DFT results

According to DFT (r2SCAN), the Co_Ru–Ru_Co double antisite in Co2RuGa3 [P4/mmm] (charge: 0) has an energy to exchange two nearby atoms of -0.07 eV.
According to hybrid DFT (HSE06), the (001) surface plane of Ca3Ti2O7 [I4/mmm] (CaO termination above TiO2, from the bulk band edges) has an ionization potential of 5.3 eV.
At the DFT (r2SCAN) level, the (100) surface plane of Sr2Zn4InGe3 [P-4m2] (SrZn2Ge2 termination above SrZn2InGe) shows a work function of 3.7 eV.
According to hybrid DFT (HSE06), the (110) surface plane of Ni5O8 [C2/m] (O termination above Ni, from the bulk band edges) has an electron affinity of 3.7 eV.